DFT results

MoTeSe (space group R3m)
functional: optB88-vdW
hole mass (harmonic mean over directions): 1.063 m_e
shear modulus (Hill average): 26.34 GPa
Young's modulus (Hill average): 65.78 GPa
elastic constant C11: 137.7 GPa
elastic constant C12: 38.51 GPa
elastic constant C13: 15.38 GPa

monoclinic InGa₂AlAs₂P₂ (space group #6), (1+1) SL
functional: DFT (PBEsol)
hole mass (harmonic mean over directions): 0.149 m_e

trigonal HfZrSn₂S₄Se₄ (space group #156), (1+1) SL
functional: rev-vdW-DF2
hole mass (harmonic mean over directions): 0.607 m_e

Sc2GaN3 (space group Immm)
functional: DFT (PBE)
hole mass (harmonic mean over directions): 0.439 m_e